Formula	Space group	Case	Method	Remark	Result	experimental value
tetragonal KAs3O6	I-4, No. 82	-	HSE	-	calculated band gap E_g 5.46 eV	-
hexagonal Y5Si3C	P63/mcm, No. 193	(10-11) slab	r²SCAN	perhaps lowered by a distortion	surface energy σ 1.13 J/m^2	-
ErRh3Si2	Cccm	-	r²SCAN	4f moments left out	magnetic moment 0.00 μB per atom	-
NaCl-type neodymium nitride	-	-	r²SCAN	4f moments left out	magnetic moment 0.00 μB per atom	saturation moment per atom = 1.55 μB (NaCl type, 0 K)
monoclinic SrMnHf2S6	C2/m, No. 12	-	HSE	-	calculated smallest valence-to-conduction band separation at the same k-point 2.14 eV; calculated E_g (with SOC) 2.14 eV	-
monoclinic W3MnIr4	P2/m, No. 10	-	r²SCAN	-	maximum local magnetic moment 3.52 Bohr magnetons; J_s 0.00 T; absolute DOS spin polarization at E_F 0.00 %; magnetic energy difference ΔE = E_other − E_FM (lowest-energy other order) -222 meV per magnetic atom	-
tetragonal Sr4Bi2Te	I-42d, No. 122	(100) slab	r2SCAN+rVV10	-	surface energy σ 0.62 J/m^2	-
TiCuGe	Pnma	(210) surface, slab: large	BEEF-vdW, on RPBE's structures	-	adsorption energy ΔE_H calculated with the BEEF-vdW functional -0.36 eV	-
tetragonal Ti2NbN3	P4/nmm, No. 129	-	r²SCAN	-	G 167 GPa; Young's modulus E 425 GPa	-
orthorhombic Li2MgAl20	Cmmm, No. 65	H_i	r²SCAN	-	binding energy of an extra hydrogen atom to the host lattice -0.59 eV; volume change on inserting one H atom 3.8 Å3; difference in total cell magnetic moment (with minus without one interstitial H atom) 0.00 Bohr magnetons	-
tetragonal Cu3GaP2	I-42d, No. 122	-	HSEsol	-	calculated smallest valence-to-conduction band separation at the same k-point 0.50 eV; calculated E_g (with SOC) 0.07 eV; mass per unit volume 6.22 g/cm³; decomposition energy ΔE_d (compound minus competing phases) 121 meV per atom	-
orthorhombic WFeAl2Si2	F222, No. 22	(011) slab, no spin	r²SCAN	-	work function Φ 4.46 eV	-
orthorhombic actinium sulfide	Pnma, No. 62	-	r²SCAN	-	electronic contribution to the dielectric constant from r2SCAN 5.94	-
orthorhombic Hf6Zr3N	Cmc21, No. 36	-	r²SCAN	-	calculated band gap E_g 0.00 eV	-
tetragonal CdZn3Te4	I-42m, No. 121	-	a fit to the RPA's screening (on r2SCAN's bands)	-	range-separation parameter 1.16 Å⁻¹	-
trigonal Lu2Hf2N	P-3m1, No. 164	-	r²SCAN	-	ΔE_f -0.70 eV atom⁻¹	-
hermannroseite (CaCu(PO4)(OH))	-	-	r²SCAN	-	ΔE_f -2.19 eV atom⁻¹	-
monoclinic lutetium tritelluride	P21, No. 4	(001) slab	r2SCAN+rVV10	-	work function Φ 6.23 eV	-
Lu2Ni2O7	Imma	-	r2SCAN+U	-	ΔE_f -2.16 eV atom⁻¹	-
tetragonal CoGeTeO6	P42nm, No. 102	-	r2SCAN+U	-	mean atomic volume 10.4 Å³ per atom	-
monoclinic KTe4	P21/c, No. 14	-	r²SCAN	-	magnetic moment 0.00 μB per atom	-
rhombohedral TlNdSe2	R-3m, No. 166	-	r2SCANh	4f levels left out	calculated smallest valence-to-conduction band separation at the same k-point 2.76 eV; calculated E_g (with SOC) 1.91 eV	-
hexagonal BaPt2Au3	P6/mmm, No. 191	(30-31) slab	r²SCAN	-	work function Φ 4.08 eV	-
orthorhombic In3PS3	Pmn21, No. 31	-	r2SCAN+rVV10	-	G 15 GPa; Young's modulus E 39 GPa	-